compound	space group	case	method	remark	result
cubic Cd3GeN	Pm-3m	-	r²SCAN	-	density 7.450 g/cm³; mean distance to the nearest neighbour 2.466 Å; lattice constant a 4.554 Å; mean distance from the Cd site to its 2 nearest neighbours 2.277 Å
monoclinic cesium gold silver arsenide Cs4AuAgAs2	C2/m	-	r²SCAN+D3(BJ)-ATM	-	formation energy -0.6 eV/atom
monoclinic zinc cadmium gallium oxide ZnCdGa4O8	C2/m	shear strain of +3.6% between the [001] and [010] directions	r²SCAN+D3(BJ)-ATM	-	energy relative to the unstrained cell 2.387 meV/atom; shear stress 1.973 GPa
rhombohedral intermetallic CrMo4	R-3m	-	MS-PBEl	-	density of states within about 0.2 eV of the Fermi level 0.632 states/eV per atom
Ca2GaSi3	Pmm2	-	r²SCAN	-	density 3.117 g/cm³; mean distance to the nearest neighbour 2.600 Å; lattice constant a 4.121 Å; lattice constant b 4.348 Å; lattice constant c 6.961 Å; mean distance from the Ca site to its 12 nearest neighbours 3.201 Å
V2ZrN	Cmmm	-	r²SCAN	-	density of states within about 0.2 eV of the Fermi level 0.964 states/eV per atom; mean Fermi velocity 2.081 10⁵ m/s
orthorhombic lanthanum cobalt silver silicide La2CoAg3Si4	C222	-	mBEEF	not the ground state; doubtful: it includes the strain energy of another functional's geometry	formation energy -0.5 eV/atom
monoclinic Ag2ZnGeSeS3	Cm	-	PET-OMAD-S (machine-learned potential)	-	volume 22 Å³/atom